DFT results

diamond cubic Si (Fd-3m), B on Si's site next to interstitial Mn, charge +1, spin 5/2, about C3v symmetry, nucleus: Si with 4 Si at 2.36 to 2.42 Å and 1 Mn at 2.82 Å, 2.82 Å from the atom with the most spin, mean of 3 alike | DD-PBE0 on HSE06 geometries (remark: the isotropic part lacks core polarization) | A_iso(²⁹Si) -4.76 MHz | anisotropic part b of the silicon-29 hyperfine interaction (where A∥ = a + 2b) -1.04 MHz